Simulation summary

Task: estimate the r2SCAN meta-GGA result for KSn2(AsO4)3 in R-3c (remark: has imaginary modes).
Answer: electronic dielectric constant 2.92, n 1.71, optical birefringence 0.011, electronic zero-frequency reflectivity R(0) 0.069, high-frequency polarizability α∞ 25.7 Å³ per formula unit and highest polar LO phonon frequency 1013 cm-1

Q: What does r2SCAN and r2SCAN+rVV10 give for In7S10 in R32?
A: The electronic dielectric constant is 5.43, the lattice contribution to the static dielectric constant is 5.23, the n is 2.33, the optical birefringence is 0.095, the electronic zero-frequency reflectivity R(0) is 0.159 and the high-frequency polarizability α∞ is 63.6 Å³ per formula unit.

Task: estimate the r2SCAN+U result for AlWO4 in C2/m.
Answer: electronic dielectric constant 5.32, lattice contribution to the static dielectric constant 14.8, n 2.31, optical birefringence 0.697, electronic zero-frequency reflectivity R(0) 0.156 and high-frequency polarizability α∞ 8.38 Å³ per formula unit

Q: What does HSE06 hybrid DFT give for spinel cobalt manganite?
A: The electronic dielectric constant is 4.88, the n is 2.21, the optical birefringence is 0.295, the electronic zero-frequency reflectivity R(0) is 0.142 and the high-frequency polarizability α∞ is 10.3 Å³ per formula unit.